First-principles data

formula; system; method; remark; result
clean arsenic-terminated silicon (001) surface, 2×1; reaction Sb2(g) → Sb2* (adsorption of a growth species), 2.36 nm² slab cell; HSE06-D3(BJ)//r2SCAN+rVV10; "not checked against measurements; includes a rearrangement of the surface"; reaction energy for adsorption (negative if exothermic) -3.07 eV
hydrogen-terminated (001) surface of GaP with 2×2 periodicity; reaction As2(g) → As2* (adsorption of a growth species), one H on each dimer, 1.18 nm² cell; HSE06-D3(BJ)//r2SCAN+rVV10; not checked against measurements; adsorption energy (negative if bound) -0.94 eV